## wurtzite GaN alloyed with Sc at 25% of cation sites, with Sc filling contiguous (0001) planes in turn, variable-cell relaxation to zero stress, Ga36Sc12N48 supercell
HSE06 results
remark: the same calculation in r2SCAN+rVV10 missed its lab check
high-frequency dielectric constant perpendicular to the c axis: 5.41
ε∞ (E ∥ c): 5.35

## bare Si(100), with buckled dimers (p(2×2)), surface Si atom (bonded to 3 Si, and to N of the adsorbate; 0.3 Å below the adsorbate-free surface's top heavy atom) beside reacted SiH(NMe2)3 (split into C4H13N2Si (on Si) and C2H6N (on Si)), coverage 0.85 per nm²
r2SCAN+rVV10 results
remark: other products may be lower
min. Si-Si bond distance: 2.35 Å
longest Si-Si bond distance: 2.41 Å
Si–N(ads) bond length: 1.74 Å

## gas-phase reaction RuCp(dmpd) + NH3 → RuCp(NH2) + Hdmpd, dmpd: 2,4-dimethylpentadienyl
transition-state theory on PBE0-D3(BJ) results
remark: not checked against measurements; the saddle lies below the separated products; the barrier from the reactants' complex may be much higher
log10 of the reaction frequency per molecule (s⁻¹) in 100 Pa of co-reactant at 200 °C: -13.3
log10 of the reaction frequency per molecule (s⁻¹) in 100 Pa of co-reactant at 300 °C: -9.3
log10 of the reaction frequency per molecule (s⁻¹) in 100 Pa of co-reactant at 400 °C: -6.4

## the gas-phase dissociative electron attachment e⁻ + RuCp(SiH3)(CO) → Ru(SiH3)(CO) + Cp⁻
B2GP-PLYP-D3(BJ)//ωB97X-D3(BJ) results
remark: not checked against measurements
0 K thermochemical limit for the reaction: 2.84 eV

## Sc/Nb co-doped tetragonal ZrO2 (P42/nmc) with 6.25% Sc and 6.25% Nb on the cation sites, no applied stress, one SQS realization with cell contents Zr28Sc2Nb2O64
r2SCAN results
remark: the same calculation in r2SCAN+rVV10 missed its lab check
mean static dielectric constant at fixed strain: 59.7
minimum principal value of the static relative permittivity tensor at fixed strain: 18.5
intermediate principal value of the clamped static dielectric tensor: 79.1
greatest principal value of the static relative permittivity tensor at zero strain change: 81.4

## amorphous oxide with a metal composition of In:Ga:Zn = 5:1:3, O atom (bonded to 2 In and 2 Zn; 3.61 Å from the defect) at an O vacancy holding two H (charge +2; as one H on metal and a hydroxyl; the missing O was bonded to 3 In and 1 Zn; nearest metals In at 2.0 Å, In at 2.5 Å, In at 2.6 Å, Zn at 2.6 Å and In at 3.6 Å)
LAK on r2SCAN geometries results
remark: such values missed their lab check; a learned potential made the glass
¹⁷O quadrupole coupling C_Q (eQV_zz/h): 2.43 MHz

## cubic In2O3, Fe_In, In site with 6 O ligands, mean bond length 2.19 Å, net spin moment 4 μB when the charge is +1 and 5 μB when it is 0
DD-r2SCAN results
remark: the host also self-traps holes; such barriers missed their lab check, and real ones can be far lower
Marcus barrier for hole capture in charge state 0: 0.00 eV

## gas-phase dissociation ZnMe2(PH3) → ZnMe2 + PH3
B2GP-PLYP-D3(BJ)//ωB97X-D3(BJ) results
remark: not checked against measurements
bond dissociation energy (BDE) at 0 K: 0.07 eV

## aqueous cleavage of the Sn-O bond of Sn(CH3)(OH)2-OSn(OH)2CH3 (a cluster model of a tin-oxo resist) by H2PO4⁻, 3 additional explicit H₂O, etchant at 1 mol L⁻¹, path starting with binding of the new group at the metal center
LC-ωPBE-D3(BJ)/SMD//B3LYP-D4 results
remark: this method missed its lab check; in ωB97M-V/SMD it lies below a neighboring minimum, so is no barrier from that side; includes the metal's uptake of water; the metal may hold too few waters; forms with a further bridge, which can be much lower, were left out
relative Gibbs energy of TS2 (hydrogen transfer, 25 °C, separated reactants as zero): -39.4 kJ mol⁻¹

## V_O + 2 H near the a-Al2O3/a-InGaZnO4 interface, within non-crystalline InGaZnO4, 1.6 Å from interface no. 2
TASK results
remark: one site in one model; shallow levels aren't counted; the passivant doesn't stay bonded at the defect; a nearby site is lower; a lower state of another sort isn't counted; includes a wider rearrangement of the stack
stable defect charge at EF − EV = 0, with EV that of a-InGaZnO4: 4 e
thermodynamically stable charge state for EF at the a-InGaZnO4 CBM: 2 e

## Mo(110), with half a layer of O in threefold hollows (2×1), O atom (in C8H8O2Ru; bonded to C, and to 2 Mo of the surface) of reacted tricarbonyl(1,3-cyclohexadiene)ruthenium (split into C8H8O2Ru (on Mo and O) and CO (on Mo)), coverage 0.89 per nm²
r2SCAN+rVV10 results
remark: other products may be lower
O–C bond length: 1.25 Å
shortest O(adsorbate)–Mo(surface) bond length: 2.35 Å
maximum O–Mo bond distance to the substrate: 2.36 Å
vertical distance above the highest heavy atom of the adsorbate-free surface: 0.9 Å

## non-crystalline HfO2 carrying 6.7 OH per nm² of surface, N atom (bonded to 2 C and Zr; one of 2 alike) of intact adsorbed Zr(NMe2)4, surface concentration Γ = 0.84 nm⁻²
HSE06 ΔSCF on r2SCAN+rVV10 geometries results
remark: its lab check passed, but had no case like this; one small patch, and a learned potential made the glass; at best metastable, as a reacted form is lower; a bond of the surface opens
N 1s core ionization energy (relative to the vacuum level of the surface with no adsorbate, calibrated using one experimental peak): 402.22 eV